Calculated properties

fluorinated anatase TiO2(101) carrying 10.3 F/nm², top Ti atom (originally bonded to 4 O and 2 F) carrying 2 hfac (the surface has 2 F fewer), periodic surface cell, 1.16 nm² in area / r2SCAN+rVV10 (remark: a state may be metastable; crowded by its periodic images) / atomic charge of Ti from Bader analysis 2.31 e / sum of the Bader charges of the ligands -1.22 e / outward relaxation of the Ti atom 1.95 Å / shortest Ti–surface bond length 1.73 Å / no. of Ti-surface bonds left 2